When vacancy-compensated Mg-doped Pca2₁ ZrO2, Mg on 3.12% of cation sites and vacancies on 1.56% of O sites ((111) thin film, in-plane biaxial strain +2%, one Zr31MgO63 quasirandom supercell, homogeneous ferroelectric switching with the path passing through the tetragonal polymorph) is calculated with r²SCAN (remark: not checked against measurements), the barrier height for polarization switching is 19.9 meV per formula unit, the energy difference between the reversed and initial states at fixed dopant positions is 5.6 meV per formula unit and the Ps along c (ΔP/2) is 40.7 μC/cm2.

When an Ag-vacancy complex (Ag(Al)–V(Al)) in cubic Al (space group Fm-3m, no. 225) (at the global minimum of its migration energy profile) is calculated with RPBE (remark: the same calculation in PBEsol missed its lab check), the trace of the relaxation volume tensor is -3.4 Å3.

When the gas-phase dissociative ionization e⁻ + Hf(NMe2)3(OMe) → Hf(NMe2)2(OMe) + NMe2⁺ + 2 e⁻ is calculated with ωB97M-V//ωB97X-D3(BJ) (remark: not checked against measurements; a ground state's spin is unsure; the ion is taken intact, though it has a lower isomer), the thermochemical threshold Eth(0 K) is 12.92 eV.

We ran rev-vdW-DF2//PBE0-D3(BJ) on the gas-phase reaction TaCp(CO)4 → Ta(CO)4 + Cp (remark: not checked against measurements) and found that its reaction enthalpy at 298 K is 485.0 kJ mol⁻¹.

We ran rev-vdW-DF2//r2SCAN+rVV10 on the reaction H2(g) + F* → H* + HF(g) (exchange with a surface group; the two bonds swap partners) at a surface Ge atom on F-covered Ge(111) (1.25 nm² cell) (remark: not checked against measurements) and found that its energy barrier measured from the adsorbed state is 1.52 eV and its transition state energy with respect to the isolated reactants is 1.48 eV.

We ran transition-state theory on optB88-vdW//r2SCAN+rVV10 (no better than guessing on published processes) on the initial uptake of tetrakis(dimethylamido)hafnium after the inhibitor bis(dimethylamino)dimethylsilane (100 Pa; a full layer wherever it stays) on clean W(110) vs. hydroxylated m-ZrO2(-111) with 4.5 bridging OH/nm² (precursor gas at 10 Pa) (remark: r2SCAN+rVV10 missed its lab check on sticking probabilities; first steps on ideal surfaces, not a film's selectivity; this approach missed its lab check on selectivity; uptake on W(110) may be too high; uptake on ZrO2 may be too low) and found that its base-10 logarithm of the uptake rate on W(110) relative to ZrO2 at 150 °C is 32.3 and its base-10 logarithm of the uptake rate on W(110) relative to ZrO2 at 250 °C is 26.4.

We ran RPBE//rev-vdW-DF2 on the reaction Ru(EtCp)2* → Ru(EtCp)* + (EtCp)* on Ru(0001) precovered with 5.0 H per nm² (supercell area of 1.59 nm²) (remark: the search may have missed a lower arrangement of the layer; a lower path, on which other bonds change too, may exist; the path may rise further; only an estimate, as no saddle converged; the reactant is unbound in this method, so this means little) and found that its activation barrier relative to the adsorbed reactant is 2.05 eV.

We ran GGA-PBEsol on disorder due to antisite defects in orthorhombic IrSi (space group Pnma, no. 62) (long-range order parameter S = 0.90, with 1 fully ordered and 0 fully disordered) (remark: a cell changed shape, which a film might not allow) and found that its smallest nearest-neighbour separation between iridium atoms is 2.44 Å, its shortest Ir–Si distance is 2.29 Å and its smallest nearest-neighbour separation between silicon atoms is 2.37 Å.

When chromium interstitial embedded in the layer of an unsupported 2H-MoTe2 monolayer is calculated with rev-vdW-DF2, the stable charge state at midgap Fermi level is 0.00 e.

We ran rev-vdW-DF2//r2SCAN+rVV10 on SiMe3(NMe2) adsorbed on amorphous SiO2 with 4.1 F per nm² (not dissociated, surface concentration 0.69E14 cm-2) (remark: not checked against measurements; one small patch, and a learned potential made the glass; the surface is metastable, as it has a lower form) and found that its binding energy to the surface (negative if bound) is -0.58 eV.

When As on C's site at the single Shockley stacking fault (4,2) on (0001) in SiC (space group P63mc) (6H polytype, Zhdanov numbers counted towards the Si face, charge +1) is calculated with HSE06 on r2SCAN geometries (remark: not checked against measurements), the dopant segregation energy at the site closest to the fault plane, taken from the side of the polar fault with the lower dopant energy, negative values meaning segregation is favored is 0.100 eV and the dopant segregation energy at the most favorable site near the fault, taken from the side of the polar fault with the lower dopant energy, negative values meaning segregation is favored is -0.031 eV.

We ran r2SCAN+rVV10 + harmonic transition-state theory on rescaled r2SCAN geometries and vibrations on interstitial C (C(i)) diffusion in cubic Mo (space group Im-3m, no. 229) (remark: the same calculation in r2SCAN missed its lab check on diffusivities) and found that its log10 of the diffusion coefficient in m²/s at 100 °C is -24.8, its log10 of the diffusion coefficient in m²/s at 400 °C is -16.7, its log10 of the diffusion coefficient in m²/s at 800 °C is -12.9, its diffusion activation energy Q (from the slope of the Arrhenius plot at 400 °C) is 1.35 eV and its log10 D0 (D0 in m²/s, T = 400 °C) is -6.6.

When cyclo[C(CHCH)CHCHCHCH](ads) on RuAl(100), Al-terminated is calculated with rev-vdW-DF2, the nearest-neighbour C_ads–Al_surf distance is 2.04 Å and the max. C-C bond length (adsorbate) is 1.45 Å.

We ran r2SCAN+rVV10//rev-vdW-DF2 on the SiClN(C(CH3)(NCH3))(CH3) adsorbate on Si-terminated CoSi2(111) (remark: the same calculation in rev-vdW-DF2 missed its lab check) and found that its formation energy with gas-phase CH4, NH3, SiH4, HCl and H2 molecules as reference is 1.59 eV.

We ran ωB97M-V//ωB97X-D3(BJ) on Br⁻ production by DEA to gas-phase RuOBr4 with RuOBr3 as the neutral fragment (remark: not checked against measurements) and found that its thermochemical threshold Eth(0 K) is -2.32 eV.

We ran rev-vdW-DF2 on the NO overlayer on tetragonal MoSi2(110) (mixed Mo/Si termination) (supercell area of 1.25 nm²) (remark: the surface itself rearranges) and found that its WF at 12.0 per nm² is 5.96 eV and its average QTAIM (Bader) charge per adsorbate at 12.0 nm⁻² is -0.77 e.

When a two-atom system of uncharged Mg and S in free space (spin-polarized (unrestricted), lowest state found) is calculated with scalar-relativistic r2SCAN, the ⟨S²⟩(R = 0.9 Å) is 0.00, the ⟨S²⟩(R = 1 Å) is 0.00, the ⟨S²⟩(R = 1.1 Å) is 0.00, the ⟨S²⟩(R = 1.2 Å) is 0.00, the ⟨S²⟩(R = 1.3 Å) is 0.00 and the ⟨S²⟩(R = 1.4 Å) is 0.00.

When an O atom (bonded to 1 In, 1 Ga and 1 Zn; 3.27 Å from the defect) at an O vacancy (charge +2; the missing O was bonded to 2 Ga and 1 Zn; nearest metals Ga at 2.2 Å, Zn at 2.3 Å, Ga at 2.6 Å, Zn at 3.0 Å and Ga at 3.3 Å) in low-density amorphous structure of InGaZnO4 at 5.24 grams per cubic centimetre is calculated with r²SCAN (remark: such values missed their lab check; a learned potential made the glass; the structure isn't a minimum in HSE06; includes a lasting rearrangement of the glass), the C_Q(¹⁷O) is 4.76 MHz and the asymmetry parameter η of the electric field gradient tensor is 0.26.

When the mean line of the regular Si atoms inside the amorphous SiO2 on the channel's upper face in a stack of HfO2/SiO2 on Si(001) (model 2) is calculated with r2SCAN ΔSCF on HSE06 geometries (remark: one small model of the interface; includes this model's interface dipole), the binding energy of the Si 2p core level from the top of the silicon valence band, calibrated using one experimental line is 103.43 eV.

When the second intermediate in the aqueous cleavage of the Ge-Ge bond of Ge(GeH3)(OH)2-GeH3 (a cluster model of germanium) by HF with H3O⁺ (3 further explicit waters, etchant at 1 mol/L, its parts already together, associative path; at this point: with the bond broken and a new group on the center) is calculated with ωB97M-V/SMD//B3LYP-D4, the IAO net charge q(Ge) of the central atom is 1.39 e, the net atomic charge of the leaving Ge from IAO population analysis is -0.34 e and the Wiberg bond order of the new Ge–F bond is 0.59.

When RuO4 adsorbed on a full inhibitor layer of trichloro(propyl)silane (bound by Si(nPr)Cl3 → SiC3H7Cl2* + Cl*; 1.7 per nm²) on TiN (100), bare (surface cell area 1.78 nm²) is calculated with optB88-vdW//r2SCAN+rVV10 (remark: not checked against measurements; its electronic state is in doubt), the molecular adsorption energy, E(surface + molecule) − E(surface) − E(molecule) is -5.48 eV.

We ran ωB97M-V//ωB97X-D3(BJ) on gaseous [ZnCl2]2 (name: zinc dichloride dimer) and found that its cation relaxation energy (E_relaxed − E_neutral geometry) is -0.23 eV and its anion energy at the rearranged equilibrium geometry minus that at the neutral geometry is -1.40 eV.

We ran DD-PBE0 on HSE06 geometries on an O-site vacancy next to a H interstitial (V(O)–H(i)) in hafnon (HfSiO4) (charge -2, spin 1/2, about C1 symmetry, nucleus: Hf with 1 H at 2.02 Å and 7 O at 2.09 to 2.33 Å, 3.13 Å from the atom with the most spin) and found that its Voronoi spin population of the atom is 0.174 electrons.

We ran LAK on r2SCAN geometries on an O atom (bonded to 2 In and 2 Zn; 2.97 Å from the defect) at interstitial H (charge -1; as H on metal; nearest metals Zn at 1.6 Å, In at 1.9 Å, In at 2.9 Å, Zn at 3.1 Å and In at 3.5 Å) in amorphous In-Zn mixed oxide with a molar In-to-Zn ratio of 5:1 (remark: such values missed their lab check; a learned potential made the glass; usually not the lowest form at this charge; the sign means little, as η is near 1) and found that its C_Q(¹⁷O) is 1.76 MHz.

When the third transition state in the aqueous cleavage of the Ge-H bond of GeH(SiH3)F-H (a cluster model of SiGe) by OH⁻ (3 further explicit waters, etchant at 1 mol/L, associative path; at this point: H transfer) is calculated with ωB97M-V/SMD//B3LYP-D4, the IAO net charge q(Ge) of the central atom is 1.04 e and the net atomic charge of the leaving H from IAO population analysis is -0.46 e.

We ran HSE06 (relaxed in HSE06) on interstitial O in amorphous In-Ga-Zn oxide (In:Ga:Zn = 2:1:1) (at a site where it rests at charge 0 as a peroxide ion, with O bonded to Ga at 2.09 Å, In at 2.29 Å, and O bonded to In at 2.18 Å, In at 2.19 Å) (remark: a learned potential made the glass; not checked against measurements, and a related check on crystals missed; one site in one model) and found that its effective two-electron correlation energy (U_eff) is -0.53 eV.

We ran r2SCAN + Boltzmann transport with a constant mean free path on cubic Li2PdGa (space group F-43m, no. 216) (crystal structure from r2SCAN) (remark: this method missed its lab check; the mean Hall coefficient's sign depends on the scattering that is assumed; the bands' parts of the mean Hall coefficient nearly cancel, so unequal scattering could change even its sign) and found that its ordinary RH at 295 K (low-field limit, negative if electron-like) is -0.071 ×10⁻¹⁰ m³/C.

When hexagonal AlN (space group P6_3mc, no. 186) (wurtzite phase, strained uniaxially along the (11-20) normal, zero transverse strain) is calculated with r²SCAN, the bond distance r_Al–N (bond with the largest elongation, ε_tensile = 15%) is 2.045 Å, the bond distance r_Al–N (bond with the largest elongation, ε_tensile = 18%) is 2.085 Å and the bond distance r_Al–N (bond with the largest elongation, ε_tensile = 21%) is 2.128 Å.

When an O vacancy in amorphous In-Ga-Zn oxide (In:Ga:Zn = 1:1:2) (162-atom sample no. 4, Fermi level at the conduction band minimum, against ½O2) is calculated with HSE06 (relaxed in HSE06) (remark: a learned potential made the glass; not checked against measurements; corrected for the glass's own relaxation), the combined formation (lowest) and long-range migration energy, E_f + Eb, in the +2 charge state is 3.65 eV.

When the reaction Ru(CO)5(g) + 6 AlH3(N(CH3)3)(g) → RuAl6(s) + 6 N(CH3)3(g) + 5 CO(g) + 9 H2(g) is calculated with optB88-vdW//rev-vdW-DF2 (remark: this method missed its lab check, putting depositions too far uphill), the ΔE_rxn (electronic) is 2.34 eV, the reaction free energy at 200 °C with each gas at 1 bar is -5.98 eV, the reaction free energy at 300 °C with each gas at 1 bar is -7.58 eV and the reaction free energy at 400 °C with each gas at 1 bar is -9.18 eV.

When interstitial Al in wurtzite CdSe (space group P63mc) is calculated with r2SCAN+rVV10 (remark: the guest may have taken a host atom's site; this charge state isn't settled), the Bader charge of the Al atom in charge state +3 is 2.25 e and the Bader charge of the Al atom in charge state +1 is 2.12 e.

When hexagonal Mg2Ga (space group P-62c, no. 190) (crystal structure from r2SCAN) is calculated with r2SCAN + Boltzmann transport with a constant mean free path (remark: not checked against measurements), the [ρ(B) − ρ(0)]/ρ(0) (orbital, B ⊥ J, mean of three axes, Bλ = 100 T nm) is 5.7 %, the [ρ(B) − ρ(0)]/ρ(0) (orbital, B ⊥ J, mean of three axes, Bλ = 1000 T nm) is 110 %, the longitudinal Lorentz-force magnetoresistance Δρ/ρ0 (three-axis mean, B × mean free path = 100 T nm) is 2.2 % and the longitudinal Lorentz-force magnetoresistance Δρ/ρ0 (three-axis mean, B × mean free path = 1000 T nm) is 28 %.